Simulation summary

r²SCAN predicts that the vacancy–hydrogen complex (V(Se)–Hᵢ) in zinc-blende ZnSe [F-43m] (charge +1, C2v symmetry, atom: the defect's H, with 2 Zn as neighbours) has a bond angle θ(Zn-H-Zn) of 140 deg.